According to PBEsol, MgZn3Se4 (Pm) has a bulk modulus K of 60 GPa.
At the rev-vdW-DF2 level, IrRu (I4_1/amd) shows a DOS within ~0.2 eV of E_F of 0.964 states/eV per atom and an average electron speed at the Fermi level of 6.306 10⁵ m/s.